Computed values

optB88-vdW run on HfZr (P-6m2), neutral Hf vacancy, 36-atom cell finished: density of states within about 0.4 eV of the Fermi energy = 1.040 states/eV per atom
PBE run on monoclinic Nb4C4N (Cm, #8) finished: E_form = -0.3 eV per atom
HSE06 run on BiSbSe3, sheet, under +1.5% of biaxial strain in its plane (remark: doubtful) finished: ionization energy = 6.2 eV
PET-MAD-S 1.6 (machine-learned potential) run on rhombohedral InGaNSb(11-20) surface (R3m, #160), d_slab = 5.8 Å finished: surface formation energy = 0.5 J m⁻²